platinum ditelluride, two-dimensional structure by r²SCAN -> ionization energy 4.92 eV
ordered PbTe$_{0.75}$Se$_{0.25}$, two-dimensional structure by HSEsol (remark: doubtful) -> ionization energy 5.05 eV
HfS2, sheet, on the lattice of HfSe2 by HSE06 -> ionization energy 7.23 eV
InS, sheet, +1% biaxial strain in its plane by LDA -> ionization energy 5.92 eV
GeSb$_{2}$Se$_{4}$, two-dimensional structure, strained -1% along both in-plane axes by rev-vdW-DF2 (remark: doubtful) -> ionization energy 5.74 eV
ordered Mo$_{0.5}$W$_{0.5}$Te$_{1.5}$S$_{0.5}$, two-dimensional structure by rev-vdW-DF2 -> ionization energy 4.90 eV
HfSSe, sheet, +0.8% biaxial strain in its plane by PBEsol -> ionization energy 5.78 eV
GeSb$_{2}$SeTe$_{3}$, two-dimensional structure by PBE (remark: doubtful) -> ionization energy 5.79 eV
MoSeTe, two-dimensional structure by PBE (remark: doubtful) -> ionization energy 4.77 eV
BiSbSeTe$_{2}$, two-dimensional structure, strained +1.5% along both in-plane axes by PBE0@PBE (remark: doubtful) -> ionization energy 5.90 eV
Al$_{2}$GaIn$_{3}$Se$_{6}$, two-dimensional structure, uniaxially strained by +2.25% along a shortest lattice vector by HSE06@PBE (remark: doubtful) -> ionization energy 6.56 eV
InSbSe$_{2}$Te, two-dimensional structure by PBEsol (remark: doubtful) -> ionization energy 5.08 eV
ordered In$_{0.75}$Ga$_{0.25}$Se$_{0.75}$S$_{0.25}$, two-dimensional structure, strained -2.4% along both in-plane axes by PBEsol (remark: doubtful) -> ionization energy 6.02 eV
tungsten disulphide, two-dimensional structure, strained +2% along both in-plane axes by PBE -> ionization energy 5.58 eV
tin(IV) selenide, two-dimensional structure by HSE06 -> ionization energy 6.50 eV
Ge2S3Se, sheet, on the lattice of Sn2S3Se by PBEsol (remark: doubtful) -> ionization energy 6.44 eV